Calculations on La4CBiTe [Cmcm] with r²SCAN+rVV10 yield a D(E_F) of 0.59 per eV per atom.

Calculations on InPd7P2Te2 [I4/mmm, No. 139] with r²SCAN yield a D(E_F) of 0.26 per eV per atom.

Calculations on AuAg5 [Cmmm, No. 65] with r²SCAN yield a D(E_F) of 0.24 per eV per atom.

Calculations on Ru19Ho5P12 [P-62m, No. 189] with r²SCAN yield a D(E_F) of 0.41 per eV per atom.

With r²SCAN, we obtain for Rh5VNb2 [Pbam, No. 55] a D(E_F) of 0.50 per eV per atom.

With r²SCAN, we obtain for CuSc6Sb2 [P-62m, No. 189] a D(E_F) of 0.67 per eV per atom.

With r²SCAN, we obtain for VLa2N3 [Immm, No. 71] a D(E_F) of 0.14 per eV per atom.

Calculations on Ga5Au3Sc2 [Cmc21, No. 36] with r²SCAN yield a D(E_F) of 0.25 per eV per atom.